Relaxed structures from a DFT study of Ge on Te's site in BiSbTe3 (P2/m)

They can include metastable forms and reference structures, such as a clean host or a free molecule. Learned potentials proposed many of the starting structures, and made any amorphous part.

A periodic cell (Bi10GeSb10Te29), relaxed in r2SCAN+rVV10:
50
Lattice="-7.5259 8.6777 0.0044 5.0161 4.3389 10.3884 2.5098 8.6777 -10.3928" pbc="T T T"
Bi -2.511 12.896 -8.425
Sb 1.49 10.915 -7.957
Te 0.066 8.611 -6.676
Te 0.035 13.012 -6.689
Te -3.776 15.149 -6.702
Ge 3.657 10.971 -6.09
Te 2.603 12.695 -4.141
Te -1.24 6.483 -3.777
Te 2.413 8.563 -3.824
Te -1.227 10.798 -3.835
Te -1.213 15.164 -3.791
Te -5.117 13 -3.712
Sb 1.313 10.743 -2.251
Bi 5.064 12.886 -2.211
Bi -2.478 12.998 -2.083
Bi -2.576 17.21 -2.078
Sb 1.194 6.401 -1.975
Bi -2.508 8.691 -2.031
Sb -6.252 10.833 -1.971
Sb 1.282 15.341 -1.896
Te 0.033 17.285 -0.155
Te 3.776 10.824 -0.088
Te -3.77 15.145 -0.073
Te 3.769 15.164 -0.072
Te 0.008 4.316 -0.023
Te -3.766 6.525 0.038
Te 0.005 8.662 -0.038
Te -3.789 10.867 -0.03
Te -0.002 12.967 -0.042
Bi -4.964 8.545 1.86
Sb -1.235 10.854 1.912
Bi 2.495 12.994 1.914
Sb -1.285 15.09 1.895
Sb -1.176 6.536 1.959
Bi 2.542 8.678 1.96
Sb 6.275 10.905 2.031
Bi 2.303 4.184 2.375
Te -2.423 8.631 3.614
Te 5.122 8.648 3.629
Te -2.419 12.98 3.645
Te 1.216 10.839 3.681
Te 1.191 15.121 3.681
Te 1.225 6.588 3.798
Te 3.845 6.463 6.532
Te -3.687 10.783 6.531
Te -0.077 8.667 6.672
Te -0.079 13.052 6.674
Bi 2.58 8.556 8.24
Sb -1.306 10.911 8.351
Te -2.516 12.954 10.288

A periodic cell (Bi20GeSb20Te59), relaxed in r2SCAN+rVV10:
100
Lattice="10.0357 4.3389 -10.3972 -2.5098 13.0166 10.3928 12.5419 4.3389 10.384" pbc="T T T"
Te 7.561 4.325 -6.657
Ge 11.151 6.61 -6.508
Te 10.303 8.107 -4.259
Te 10.016 4.179 -3.753
Te 13.975 6.442 -3.788
Te 6.334 6.463 -3.802
Sb 8.847 6.378 -2.266
Bi 12.605 8.591 -2.218
Bi 5.01 4.297 -1.991
Sb 16.355 6.511 -2.005
Sb 8.702 11.054 -1.996
Te 11.315 6.488 -0.058
Te 15.018 8.671 -0.061
Te 7.581 12.955 -0.106
Te 0.028 0.012 0.007
Te 3.742 2.182 0.026
Te 7.552 4.348 -0.045
Te 3.77 6.501 -0.036
Te 7.557 8.646 -0.017
Te 11.303 10.827 -0.017
Te 15.028 13.013 -0.017
Te 11.23 15.259 0.085
Sb 6.294 6.494 1.938
Sb 13.806 6.478 1.914
Sb 6.324 10.733 1.91
Bi 10.047 4.336 1.975
Bi 10.044 8.628 1.983
Bi 2.517 8.673 1.991
Bi 17.521 8.686 1.974
Sb 13.788 10.813 1.957
Bi 10.088 12.935 1.994
Bi 17.536 12.997 1.98
Sb 13.822 15.167 1.976
Sb 6.26 15.242 2.075
Bi 2.399 4.273 2.271
Sb 21.434 10.927 2.288
Bi 9.992 17.381 2.279
Te 12.62 8.635 3.648
Te 5.103 8.658 3.649
Te 5.087 4.325 3.688
Te 8.713 6.477 3.711
Te 16.246 6.495 3.695
Te 8.725 10.783 3.701
Te 16.236 10.82 3.718
Te 5.118 12.999 3.658
Te 12.622 12.972 3.672
Te 20.076 13.05 3.704
Te 16.259 15.154 3.729
Te 12.637 17.331 3.688
Te 1.176 6.57 3.761
Te 8.732 15.111 3.782
Te 3.827 6.527 6.609
Te 11.376 6.526 6.634
Te 11.375 10.83 6.628
Te 3.812 10.86 6.648
Te 11.378 15.153 6.624
Te 18.884 15.226 6.628
Te 7.492 4.365 6.707
Te -0.071 8.746 6.719
Te 7.477 8.678 6.705
Te 14.997 8.681 6.702
Te 7.455 12.983 6.69
Te 15.017 13.012 6.683
Te 3.814 15.148 6.657
Te 14.987 17.372 6.659
Bi 2.52 8.666 8.345
Bi 10.054 12.976 8.332
Sb 13.823 15.148 8.349
Bi 17.55 17.378 8.294
Bi 10.089 4.364 8.368
Sb 6.339 6.511 8.438
Sb 13.787 6.535 8.417
Bi 10.078 8.676 8.38
Sb 6.236 10.808 8.374
Sb 13.797 10.811 8.424
Bi 2.491 13.036 8.432
Bi 17.574 12.957 8.388
Sb 6.244 15.109 8.385
Bi 10.097 17.303 8.384
Sb -1.282 10.987 8.45
Te 16.327 15.177 10.333
Te 8.776 6.499 10.35
Te 12.557 8.695 10.38
Te 8.782 10.843 10.381
Te 5.015 12.991 10.401
Te 12.547 13.007 10.367
Te 8.795 15.164 10.365
Te 12.573 17.342 10.356
Te 16.359 19.518 10.384
Sb 11.309 10.865 12.326
Sb 3.768 15.213 12.338
Bi 7.521 13.011 12.419
Sb 11.316 15.184 12.363
Bi 15.087 17.355 12.408
Te 10.113 13.015 14.048
Te 10.111 17.343 14.039
Te 6.21 15.195 14.101
Te 13.751 15.172 14.108
Te 8.867 15.231 17.021
Te 12.486 17.403 17.102

A periodic cell (Bi10GeSb10Te29), relaxed in HSE06:
50
Lattice="-7.5259 8.6777 0.0044 5.0161 4.3389 10.3884 2.5098 8.6777 -10.3928" pbc="T T T"
Bi -2.493 13.015 -8.389
Sb 1.345 10.81 -7.944
Te 0.02 8.625 -6.695
Te 0.024 12.974 -6.651
Te -3.833 15.086 -6.646
Ge 3.662 10.776 -6.379
Te 2.777 9.259 -4.262
Te -1.231 6.482 -3.723
Te -1.224 10.869 -3.742
Te -5.131 12.921 -3.68
Te 2.442 13.19 -3.744
Te -1.233 15.161 -3.722
Sb 1.349 10.957 -2.33
Bi -2.431 17.391 -2.169
Sb -6.315 10.746 -2.069
Sb 1.139 6.247 -1.992
Bi 5.105 13.037 -1.973
Sb 1.284 15.203 -1.976
Bi -2.46 8.71 -1.937
Bi -2.523 12.99 -1.921
Te 0.063 4.401 -0.147
Te 3.749 15.159 -0.063
Te -3.734 6.481 -0.026
Te -3.779 10.807 0.018
Te 3.757 10.824 0.001
Te -0.01 12.967 -0.022
Te -0.086 17.343 0.003
Te 3.679 6.359 0.121
Te -0.025 8.655 0.059
Sb -1.251 6.604 1.912
Sb -1.287 10.818 1.892
Sb 6.259 10.824 1.906
Bi 2.532 8.738 2.038
Bi 2.475 13.005 1.97
Sb -1.242 15.174 1.973
Bi 2.526 4.404 2.252
Bi -5.19 8.763 2.336
Te -2.449 8.649 3.647
Te 5.121 8.661 3.649
Te 1.202 10.857 3.71
Te -2.402 12.982 3.698
Te 1.186 15.173 3.688
Te 1.21 6.57 3.767
Te 3.803 6.461 6.636
Te -0.103 8.642 6.701
Te -3.618 10.857 6.659
Te -0.057 12.979 6.718
Bi 2.428 8.69 8.383
Sb -1.245 10.887 8.441
Te -2.489 12.96 10.341

A periodic cell (Bi10GeSb10Te29, charge -1, net moment 1 μB), relaxed in HSE06:
50
Lattice="-7.5259 8.6777 0.0044 5.0161 4.3389 10.3884 2.5098 8.6777 -10.3928" pbc="T T T"
Bi -2.503 13.023 -8.406
Sb 1.447 10.887 -8.045
Te 0.12 8.679 -6.701
Te 0.084 13.021 -6.681
Te -3.804 15.174 -6.655
Ge 3.727 10.843 -6.464
Te 2.465 8.772 -3.789
Te -1.215 6.504 -3.725
Te -1.214 10.845 -3.744
Te -5.117 13.018 -3.69
Te 2.456 13.014 -3.715
Te -1.22 15.157 -3.734
Sb 1.277 10.824 -2.127
Sb 1.207 6.426 -2
Bi -2.521 8.695 -1.981
Sb -6.301 10.82 -2.039
Bi -2.518 13.002 -1.988
Bi 5.098 12.991 -2.03
Sb 1.324 15.175 -2.005
Bi -2.526 17.269 -2.036
Te 0.058 4.397 -0.077
Te -3.759 6.497 -0.047
Te -0.006 8.668 0
Te -3.767 10.844 -0.008
Te 3.769 10.841 -0.003
Te -0.007 13.018 0.008
Te -3.762 15.178 -0.043
Te 3.746 15.178 -0.041
Te 0.007 17.357 -0.017
Sb -1.268 6.549 1.927
Sb -1.276 10.864 1.922
Sb 6.308 10.871 1.949
Sb -1.274 15.171 1.932
Bi 2.51 8.685 2.012
Bi 2.505 13.036 1.983
Bi 2.366 4.228 2.285
Bi -5.136 8.845 2.262
Te -2.443 8.672 3.643
Te 5.117 8.678 3.632
Te -2.432 12.986 3.646
Te 1.211 10.849 3.688
Te 1.187 15.191 3.677
Te 1.165 6.531 3.75
Te 3.822 6.491 6.643
Te -3.71 10.84 6.637
Te -0.075 8.645 6.699
Te -0.074 13.029 6.705
Bi 2.489 8.706 8.41
Sb -1.289 10.86 8.382
Te -2.475 12.979 10.32

A periodic cell (Bi10GeSb10Te29, charge -2), relaxed in HSE06:
50
Lattice="-7.5259 8.6777 0.0044 5.0161 4.3389 10.3884 2.5098 8.6777 -10.3928" pbc="T T T"
Bi -2.49 13.042 -8.409
Sb 1.531 10.901 -8.148
Te 0.133 8.655 -6.734
Te 0.114 13.039 -6.721
Te -3.807 15.199 -6.699
Ge 3.724 10.865 -6.439
Te -1.214 6.496 -3.712
Te 2.419 8.701 -3.728
Te -1.213 10.832 -3.737
Te -5.107 13.018 -3.672
Te 2.445 13.017 -3.699
Te -1.213 15.159 -3.74
Sb 1.262 10.82 -2.067
Sb 1.236 6.47 -2
Bi -2.537 8.677 -2.001
Sb -6.304 10.837 -2.015
Bi -2.502 13.006 -2.014
Bi 5.078 12.998 -2.048
Sb 1.33 15.167 -1.983
Bi -2.52 17.26 -2.032
Te -3.758 6.491 -0.06
Te -3.743 15.191 -0.059
Te 3.741 15.168 -0.051
Te 0.03 4.356 -0.038
Te 0.006 8.675 -0.03
Te -3.759 10.849 -0.028
Te 3.762 10.842 -0.025
Te 0.008 13.003 -0.019
Te 0.014 17.364 -0.039
Sb -1.258 10.875 1.947
Sb 6.316 10.885 1.944
Sb -1.27 15.167 1.941
Sb -1.281 6.545 1.953
Bi 2.493 8.659 1.996
Bi 2.547 13.041 1.983
Bi 2.336 4.163 2.227
Bi -5.149 8.917 2.219
Te -2.45 8.696 3.634
Te 5.111 8.655 3.601
Te -2.42 12.987 3.622
Te 1.157 6.508 3.712
Te 1.222 10.844 3.664
Te 1.217 15.197 3.659
Te -3.717 10.846 6.629
Te 3.818 6.499 6.66
Te -0.075 8.666 6.723
Te -0.074 13.042 6.719
Bi 2.495 8.717 8.431
Sb -1.302 10.837 8.37
Te -2.503 13 10.336

A periodic cell (Bi10GeSb10Te29), relaxed in DD-RSH-CAM:
50
Lattice="-7.5259 8.6777 0.0044 5.0161 4.3389 10.3884 2.5098 8.6777 -10.3928" pbc="T T T"
Bi -2.495 13.021 -8.4
Sb 1.365 10.818 -7.967
Te 0.036 8.642 -6.664
Te 0.038 13.008 -6.643
Te -3.818 15.085 -6.624
Ge 3.666 10.753 -6.366
Te 2.728 9.199 -4.188
Te -1.233 10.869 -3.769
Te 2.453 13.16 -3.752
Te -1.23 15.142 -3.753
Te -1.217 6.504 -3.745
Te -5.121 12.948 -3.713
Sb 1.326 10.938 -2.259
Bi -2.459 17.369 -2.162
Sb -6.311 10.761 -2.059
Sb 1.165 6.287 -1.984
Bi -2.468 8.704 -1.973
Bi -2.536 12.992 -1.953
Bi 5.09 13.029 -2.01
Sb 1.279 15.195 -1.98
Te 0.068 4.411 -0.126
Te -3.741 6.48 -0.036
Te -0.005 8.673 0.02
Te -3.786 10.809 0.014
Te 3.758 10.83 -0.011
Te -0.006 12.989 -0.027
Te 3.77 15.175 -0.049
Te -0.065 17.347 0.006
Te 3.686 6.373 0.095
Sb -1.253 6.572 1.928
Sb -1.283 10.812 1.914
Sb 6.274 10.838 1.944
Bi 2.524 8.716 2.033
Bi 2.476 13.015 1.98
Sb -1.247 15.175 1.982
Bi 2.491 4.355 2.275
Bi -5.179 8.757 2.316
Te -2.445 8.648 3.668
Te 5.117 8.658 3.672
Te 1.208 10.861 3.723
Te -2.412 12.966 3.712
Te 1.202 15.18 3.71
Te 1.206 6.56 3.792
Te 3.79 6.482 6.611
Te -3.657 10.854 6.63
Te -0.098 8.658 6.677
Te -0.06 12.991 6.694
Bi 2.442 8.684 8.363
Sb -1.245 10.875 8.419
Te -2.49 12.974 10.351

A periodic cell (Bi10GeSb10Te29, charge -1, net moment 1 μB), relaxed in DD-RSH-CAM:
50
Lattice="-7.5259 8.6777 0.0044 5.0161 4.3389 10.3884 2.5098 8.6777 -10.3928" pbc="T T T"
Bi -2.498 13.026 -8.397
Sb 1.463 10.889 -8.045
Te 0.118 8.669 -6.674
Te 0.085 13.028 -6.658
Te -3.798 15.171 -6.631
Ge 3.73 10.842 -6.42
Te -1.222 6.509 -3.75
Te 2.461 8.756 -3.8
Te -1.226 10.844 -3.768
Te -1.217 15.152 -3.755
Te -5.109 13.026 -3.715
Te 2.462 13.017 -3.735
Sb 1.271 10.826 -2.125
Sb 1.215 6.441 -2.013
Bi -2.524 8.689 -1.998
Sb -6.304 10.829 -2.04
Bi -2.52 13.003 -2.003
Bi 5.09 12.994 -2.043
Sb 1.322 15.175 -2.008
Bi -2.519 17.274 -2.047
Te 0.053 4.39 -0.067
Te -3.764 6.498 -0.053
Te -0.005 8.673 -0.009
Te -3.77 10.846 -0.012
Te 3.767 10.841 -0.009
Te -0.004 13.016 -0.002
Te -3.765 15.175 -0.044
Te 3.759 15.176 -0.036
Te 0.01 17.356 -0.02
Sb -1.27 6.54 1.933
Sb -1.272 10.86 1.931
Sb -1.271 15.169 1.937
Bi 2.507 8.678 2.021
Sb 6.31 10.872 1.956
Bi 2.51 13.036 1.997
Bi 2.361 4.217 2.291
Bi -5.138 8.852 2.272
Te 5.114 8.67 3.649
Te -2.443 8.672 3.663
Te 1.216 10.846 3.711
Te -2.43 12.983 3.661
Te 1.194 15.191 3.701
Te 1.168 6.53 3.774
Te 3.806 6.502 6.623
Te -3.727 10.84 6.609
Te -0.072 8.655 6.683
Te -0.075 13.032 6.689
Bi 2.493 8.702 8.4
Sb -1.29 10.856 8.373
Te -2.478 12.987 10.325

A periodic cell (Bi10GeSb10Te29, charge -2), relaxed in DD-RSH-CAM:
50
Lattice="-7.5259 8.6777 0.0044 5.0161 4.3389 10.3884 2.5098 8.6777 -10.3928" pbc="T T T"
Bi -2.489 13.041 -8.401
Sb 1.531 10.898 -8.138
Te 0.133 8.649 -6.704
Te 0.113 13.038 -6.693
Te -3.8 15.194 -6.666
Ge 3.729 10.861 -6.406
Te 2.421 8.704 -3.758
Te -1.22 10.833 -3.771
Te -1.213 15.158 -3.771
Te -1.22 6.496 -3.747
Te -5.107 13.022 -3.702
Te 2.445 13.018 -3.729
Sb 1.26 10.824 -2.07
Bi 5.074 12.999 -2.059
Sb 1.236 6.477 -2.007
Bi -2.537 8.677 -2.012
Sb -6.305 10.842 -2.019
Bi -2.504 13.006 -2.024
Sb 1.328 15.17 -1.987
Bi -2.52 17.265 -2.041
Te -3.764 6.497 -0.06
Te -3.747 15.186 -0.059
Te 0.029 4.355 -0.034
Te 0.006 8.677 -0.03
Te 3.762 10.841 -0.024
Te -3.762 10.85 -0.028
Te 0.01 13.003 -0.02
Te 3.75 15.168 -0.045
Te 0.014 17.364 -0.038
Sb -1.257 10.871 1.95
Sb 6.317 10.881 1.948
Sb -1.267 15.166 1.943
Sb -1.28 6.54 1.955
Bi 2.495 8.658 2.005
Bi 2.547 13.04 1.994
Bi 2.341 4.166 2.24
Bi -5.143 8.911 2.232
Te 5.114 8.653 3.629
Te -2.416 12.986 3.647
Te 1.164 6.51 3.745
Te -2.445 8.691 3.661
Te 1.225 10.845 3.697
Te 1.222 15.197 3.693
Te 3.809 6.504 6.628
Te -3.731 10.843 6.592
Te -0.078 8.671 6.694
Te -0.078 13.043 6.691
Bi 2.494 8.716 8.42
Sb -1.304 10.839 8.364
Te -2.503 13.005 10.339
